Task: estimate the band alignment in G0W0 (on r²SCAN's bands) result for GaAlN2(100) surface (space group Pna2_1).
Answer: ionisation energy of the most stable surface (G₀W₀) 7.40 eV and G0W0 electron affinity 2.46 eV

Q: What does r2SCAN give for Pd6Ag5Sb (space group Pmmm)?
A: The formation energy per atom is -0.2 eV per atom.

Task: estimate the HSE06+D3 result for Al2SiS (space group I-42d).
Answer: formation energy per atom -0.4 eV per atom

Q: What does HSE06 give for AgZnGaTe3 (space group C222_1)?
A: The calculated energy band gap is 1.5 eV.

Task: estimate the r2SCAN result for Ca2Pd2Sn (space group Fdd2).
Answer: calculated energy band gap 0.0 eV

Task: estimate the r2SCAN result for Sr5Cu2N4 (space group P4/ncc).
Answer: formation energy per atom -0.6 eV per atom

Q: What does r²SCAN+rVV10 give for TlGe3SbTe5 (space group R3m)?
A: The formation energy per atom is -0.1 eV per atom.

Task: estimate the r²SCAN+rVV10 result for CBrF3 (space group Cmc2_1).
Answer: separation between the STH level and the top of the valence band 1.54 eV, stabilisation energy of the self-trapped hole relative to the delocalised hole 0.49 eV and hole polaron hopping barrier 0.05 eV

Q: What does r²SCAN+rVV10 give for (NO2)AsF6 (space group C2/m)?
A: The cell volume per atom is 12 A^3/atom.

Q: What does r²SCAN+rVV10 give for NaTl3Se4(110) surface (space group P4/mcc) (remark: about 1.3 eV more on a face of like energy)?
A: The ionization potential (semilocal DFT) is 4.75 eV and the electron affinity (semilocal DFT) is 3.73 eV.

Q: What does PBEsol give for Nb5Si3(10-11) surface (space group P6_3/mcm)?
A: The E_vac − E_F is 4.0 eV.

Q: What does HSE06 with spin-orbit coupling where it matters, at 300 K give for tetragonal DyNbO4 (remark: without spin-orbit coupling)?
A: The density of states effective mass for electrons m_de with the HSE06 hybrid functional is 8.99 m_e.

Task: estimate the r2SCAN result for the (11-26) surface of CaLu2Co9 (space group R-3m).
Answer: specific surface energy 1.8 J/m²

Q: What does r2SCAN give for a dilute F dopant in Ti2SiC MAX phase?
A: The enthalpy of solution of F substituting for C is -2.03 eV, the solution energy of F on the C site at saturation is 2.53 eV and the relaxation volume of F on the C site is 0.6 Å³.

Q: What does r2SCAN give for Ra3Y(BO3)3 (space group R-3)?
A: The formation energy per atom is -3.1 eV per atom.

Q: What does r2SCAN give for La2NiRh2 (space group Cmce)?
A: The cell volume per atom is 21 A^3/atom.

Q: What does r2SCAN give for B2 AgCd(110) surface?
A: The H adsorption energy (r2SCAN) is 0.21 eV, the S adsorption energy (r2SCAN) is -0.86 eV and the r2SCAN adsorption energy of H relative to that of S is 1.08 eV.

Q: What does r2SCAN give for PtCuZn2 (space group Pmmn)?
A: The crystallographic density D_x is 12.04 g/cm^3, the decomposition energy ΔE_d (compound minus competing phases) is -7 meV/atom, the cohesive energy is 3.53 eV per atom and the total density of states (TDOS) at E_F is 0.31 per eV per atom.

Task: estimate the r2SCAN result for Cu3SiS4 (space group I-42m).
Answer: crystallographic density D_x 4.13 g/cm^3, decomposition energy ΔE_d (compound minus competing phases) -18 meV/atom and total density of states (TDOS) at E_F 0.83 per eV per atom

Q: What does r²SCAN+rVV10 give for Bi24NbSb7Se48 (space group P1)?
A: The shear modulus is 9 GPa and the Young's modulus of elasticity is 25 GPa.

Task: estimate the r2SCAN result for SrCrF4 (space group I4/mcm).
Answer: Wulff shape elongation 1.07, flatness of the equilibrium crystal habit 1, area fraction of the dominant facet family in the Wulff shape 35 %, weighted surface energy of the Wulff shape 0.61 J/m², 5 nm particle formation energy -3.427 eV per atom and sphericity of the Wulff shape 0.93

Q: What does r2SCAN give for LuZnGaO4 (space group C2/m)?
A: The K_0 is 167 GPa.

Q: What does r2SCAN give for ScHfSi2 (space group Amm2)?
A: The formation energy per atom is -0.8 eV per atom.

Q: What does r2SCAN give for HfZr3CN3 (space group Pm-3m)?
A: The crystallographic density D_x is 8.62 g/cm^3, the decomposition energy ΔE_d (compound minus competing phases) is 30 meV/atom, the cohesive energy is 7.40 eV per atom and the total density of states (TDOS) at E_F is 0.29 per eV per atom.